Compound  Symmetry  Case  Theory  Remark  Result  expt.
AlZnBSe4  I-4, no. 82  -  HSE06  -  electron effective mass 0.22 m_e  -
V2WNbGe2  P4mm, no. 99  -  SCAN  -  density of states within about 0.2 eV of the Fermi level 0.656 states/eV per atom  -
ordered Ba0.5Sr0.5Ni2  Immm, no. 71  -  PBEsol  -  lowest optical phonon at the zone centre (negative if imaginary) 77.51 cm⁻¹  -
Na3FrI4  Cmmm, no. 65  -  PBEsol  -  formation energy -1.41 eV/atom  -
VGaO4  I-4, no. 82  at 4 GPa  PBEsol  doubtful: it relaxed to a cell whose proportions differ from the given one's by over 8%; without LO-TO splitting  highest zone-center phonon 895 cm-1  -
CdCaH2O2F2  Pm, no. 6  -  r2SCAN+D3(BJ)-ATM  without LO-TO splitting  highest zone-center phonon 3604 cm-1  -
Y3Ga  Pm-3m  -  OFR2  -  theoretical band gap 0.00 eV  -
VSc3O4Br4  Fmm2, no. 42  -  PBEsol+SOC  -  largest spin moment on one atom 1.811 μB; largest orbital moment on one atom, in size 0.033 μB  -
FeLa3Sb  P4mm, no. 99  -  r2SCAN  -  density of states within about 0.2 eV of the Fermi level 0.774 states/eV per atom  -
D022-GaMn3  -  -1% axial strain in the [001] direction  PBEsol  -  density of states within about 0.2 eV of the Fermi level 0.876 states/eV per atom; mean Fermi velocity 2.769 10⁵ m/s; spin polarisation near the Fermi level -48.05 %; largest spin moment on one atom 2.547 μB; energy relative to the unstrained cell 0.471 meV/atom; uniaxial stress, positive in tension -0.977 GPa  unstrained GaMn3 (D0_22, I4/mmm): ordered moment = 3.29 μB (for Mn, 2b site, total magnitude, tilted 21 deg from c-axis, neutron diffraction)
ordered Zr0.5Ti0.5TaMo3  Amm2, no. 38  -  WC  -  density of states within about 0.2 eV of the Fermi level 0.868 states/eV per atom  -
MgHgZn2Te4  P3m1  -3% biaxial strain in the (0001) plane, other dimensions held  HSE06  -  mean distance to the nearest neighbour 2.659 Å; shortest distance from Te to its first shell of neighbours 2.624 Å; longest distance from Te to its first shell of neighbours 2.766 Å  -
CoPdAg2In  P3m1  +2.4% biaxial strain in the (0001) plane  MACE-MPA-0 (machine-learned potential)  without LO-TO splitting  highest zone-center phonon 171 cm-1  -
PbGe3  R3m, no. 160  cell parameters taken from SnGe3  r2SCAN  without LO-TO splitting  highest zone-center phonon 279 cm-1  -
LaZnSbN  R3m  -  MACE-MPA-0 (machine-learned potential)  -  lowest optical phonon at the zone centre (negative if imaginary) 59.95 cm⁻¹  -
ordered Cd0.25Zn0.75S  Amm2, no. 38  -  MS1  -  volume 21.3 Å³/atom  -
Ga2SiTe  I-42d, no. 122  -  PBEsol  -  volume 25.8 Å³/atom  -
Ga6P2AsSb3  P3m1, no. 156  -  PET-MAD-S 1.6 (machine-learned potential)  -  formation energy -0.30 eV/atom  -
CdAuCsSe2  Cmme, no. 67  +1.5% (001) biaxial strain  r2SCAN  -  lattice constant a 6.881 Å; lattice constant b 14.62 Å; lattice constant c 6.340 Å; density 6.248 g/cm³; mean distance to the nearest neighbour 2.742 Å; shortest distance from Cd to its first shell of neighbours 2.711 Å  -
Mg5CaSe6  C2/m, no. 12  at 2 GPa  r2SCAN  -  volume 20.8 Å³/atom  -
Cu2Au2YSr  P-3m1, no. 164  -  rSCAN  -  density of states within about 0.2 eV of the Fermi level 0.571 states/eV per atom  -
Ga3SrSi  I4mm, no. 107  -  BLYP  -  volume 23.3 Å³/atom  -
Ga2ZnMgBa  I-4m2, no. 119  -  PBEsol+D3(BJ)  -  density of states within about 0.2 eV of the Fermi level 0.451 states/eV per atom  -
BiSb3O8  C2, no. 5  ε_biax = +3% in the (001) plane, all other strains zero  r2SCAN  -  energy relative to the unstrained cell 19.87 meV/atom; mean in-plane stress, positive in tension 7.582 GPa  -